Calculations on the 197Au nuclear gamma resonance (NGR) spectrum of YAu2Ga2 in I4/mmm with r²SCAN yield a gold quadrupole splitting Δ of -2.01 mm/s, an electric field gradient (EFG) V_zz at gold nuclei of -19.0 ×10²¹ V/m² and a (V_xx − V_yy)/V_zz at the Au site of 0.00.
Calculations on CuMnIrO6 in P-1 with r²SCAN+U yield a size of the Ir NMR quadrupolar coupling C_Q of 190 MHz and a position of the highest-frequency peak in the iridium NQR spectrum of 99.2 MHz.
With HSE, we obtain for Cl in an interstitial position (Cl(i)) in non-crystalline La–Hf–O (18.2 at.% La, 18.2 at.% Hf and 63.6 at.% O) (averaged over sites) (remark: this method failed its lab check; a learned potential made the glass) a (0/-) acceptor level above the valence band of 0.90 eV and a (0/-) acceptor level below the conduction band of 4.43 eV.
With r²SCAN, we obtain for Al5As2PSe3 in Pmm2 a root-mean-square displacement of phosphorus atoms along a at 298 K of 0.086 Å, a b-axis RMS displacement of P at 298 K of 0.089 Å, an rms displacement of P along c at 298 K of 0.087 Å, a root-mean-square displacement of selenium atoms along a at 298 K of 0.113 Å, a b-axis RMS displacement of Se at 298 K of 0.097 Å and an rms displacement of Se along c at 298 K of 0.100 Å.
Calculations on Nb on Hf's site in HfV2O7 in Pa-3 (in the growth that favours it most) with r²SCAN with HSE06 band edges (remark: further charges may be stable) yield a ΔE_f(q = +1) with the Fermi energy at the VBM of -2.99 eV and a ΔE_f(q = 0) with the Fermi energy at the VBM of 0.42 eV.
With r²SCAN + SOC, we obtain for LaMnAl4 in Pmma an orbital moment μ_L of La for spins parallel to the c axis of -0.004 μB, an orbital moment μ_L of Mn for spins parallel to the c axis of 0.024 μB, a m_orb(La) for M ∥ b of -0.002 μB and a m_orb(Mn) for M ∥ b of 0.011 μB.
With r²SCAN with HSE06 band edges, we obtain for CuAl2 on AlGaN2(0001) (remark: this method failed its lab check) an n-SBH of 1.57 eV and a p-SBH of 2.62 eV.
Calculations on GaAlO3 in R32 with r²SCAN (remark: signs depend on the cell's orientation) yield a r11 of 0.14 pm/V.